Calculated properties

[a mean-field microkinetic model on optB88-vdW//rev-vdW-DF2 (worse than guessing on published processes)] thermal ALD of W on W(110) from W(C6H6)2, then N2H4, doses: 10 Pa for 2 s then 100 Pa for 10 s, with 5 s purges (remark: this model missed its lab check; the model has no sink for the precursor's carbon, so any that stays limits growth; saturation is unsure, as dense layers rebuild the surface; no growth of W, with solid WC favoured; that may be false, as this functional puts deposition too far uphill): net growth per cycle of tungsten at a deposition temperature of 400 °C = 0.032 atoms/nm²
[PBEsol] α-cristobalite SiO2(101) surface with 4.9 single silanol groups per nm², band of the O-H stretch of OH bonded to Si (one mode per cell) at the reacting site before the step O-SiMe3* + Sn(NMe2)4 → O-Sn(NMe2)3* + SiMe3(NMe2) (earlier: SiMe3(NMe2) binds at O-H and loses NMe2 as HNMe2), A_cell = 1.6 nm² (remark: not checked against measurements; rough, from few k-points): per-cell infrared absorption intensity summed over x and y in the surface plane = 250 km/mol
[r2SCAN+rVV10] amorphous InGaZnO4 with 6.9 OH groups/nm², Zn atom (bonded to 3 O of the surface) of the adsorbed product of the step O-H* + O-ZnEt* → (O)2Zn* + C2H6 (earlier: ZnEt2 binds at O-H and loses Et as C2H6), coverage = 0.86/nm2 (remark: one small patch, and a learned potential made the glass; the surface is metastable, as it has a lower form; the product may have lower forms): distance from Zn to the nearest surface O atom = 1.86 Å, maximum bond length r_max(Zn–O_surf) = 2.00 Å, z − z(top heavy atom of the adsorbate-free surface) = -1.0 Å
[r2SCAN molecular dynamics] single-layer MoS2, one impact of a neutral 5 eV F atom, normal incidence, aimed 0.1 Å from the highest Mo atom, path passing 1.77 Å from one top S and 1.80 Å from another, slab at 0 K, depth below the host's highest atom (negative above) (remark: one trajectory, not a mean): nearest-neighbor distance d_NN of the projectile at 106.8 fs = 1.41 Å, nearest-neighbor distance d_NN of the projectile at 251.5 fs = 2.08 Å, nearest-neighbor distance d_NN of the projectile at 390.4 fs = 2.26 Å, nearest-neighbor distance d_NN of the projectile at 517.7 fs = 1.67 Å, nearest-neighbor distance d_NN of the projectile at 661.4 fs = 1.78 Å
[r2SCAN on HSE06 geometries] ordered Hf0.5Zr0.5O2 in Pc, monoclinic, Ga_Hf-H_i pair, polar orthorhombic phase, Hf and Zr in alternate (001) planes, charge -1, spin 1/2, about C1 symmetry, nucleus: O with 1 H at 1.02 Å, 2 Zr at 2.17 to 2.29 Å and 1 Hf at 2.19 Å, 2.91 Å from the atom with the most spin (remark: this charge is never the stable one): oxygen-17 quadrupole coupling constant (QCC) = -5.33 MHz, ∫(ρ↑ − ρ↓) dV over the atom's Voronoi cell = 0.087 electrons
[LC-ωPBE-D3(BJ)/SMD//B3LYP-D4] aqueous cleavage of the Ge-Si bond of Ge(OH)2-Si on an edge of a ten-atom cage cut from silicon and capped with H, as on a (100) face, with Si elsewhere (a cluster model of SiGe) by OH⁻, microsolvated by 3 extra waters, 1 mol/L etchant, associative route (remark: this method missed its lab check; no saddle was found, so a constrained structure stands in for it): G_rel(TS2) at 25 °C (Ge–Si bond rupture, isolated reactants = 0) = 73.2 kJ mol⁻¹
[optB88-vdW//rev-vdW-DF2] CHCC* → CH* + C2* on aluminum-terminated D0₂₃-phase ZrAl3(110) (remark: not checked against measurements): ΔE_r (each adsorbed species calculated separately) = 0.46 eV
[HSE06 ΔSCF on r2SCAN+rVV10 geometries] amorphous HfO2 with 6.7 OH groups/nm², surface Hf atom (bonded to 6 O, and to O of the adsorbate; 3.3 Å below the adsorbate-free surface's top heavy atom) beside intact adsorbed Co(CO)3(NO), coverage = 0.84/nm2 (remark: its lab check passed, but had no case like this; one small patch, and a learned potential made the glass; less sure, as electrons probably drifted into a level that the hole pulls down; less sure for a transition metal in a compound): E_B(Hf 4f7/2) − E_B(substrate Hf 4f7/2) = 0.33 eV
[HSE06 (partly with r2SCAN force constants) + T-matrix and Boltzmann transport] ZB InAs, Mg_i center, charge state +2, free-carrier scattering neglected, defect concentration 1 × 10²⁰ cm⁻³ (remark: the same calculation in r2SCAN missed its lab check on dopants that give free carriers; the defect's scattering is probably a little low): decrease in the lattice contribution to the thermal conductivity at 300 K = 31 %, defect contribution to the thermal resistivity at 300 K = 16 m K/kW
[PBEsol] layered hexagonal (held flat) AlN with Be on 12.5% of the cation sites and Sn on 12.5% of the cation sites, stress-free, one quasi-random Al36Be6Sn6N48 cell (remark: not checked against measurements): cell parameter a = 3.294 Å, lattice constant c = 4.345 Å
[HSE06] 3C-SiC in F-43m, cubic, Mg_Si center, spin magnetic moments of 3 and 2 μB in charge states +1 and 0, respectively: (+1/0) CTL above the VBM = 0.47 eV, (+1/0) CTL below the CBM = 1.75 eV
[HSE06] wurtzite GaN in P63mc, Ta on Ga's site, charge +1, spin 1/2, about Cs symmetry, nucleus: N with 3 Ga at 1.98 Å and 1 Ta at 2.05 Å, 2.05 Å from the atom with the most spin: atomic p spin population ρ_p (PAW sphere) = 0.002 electrons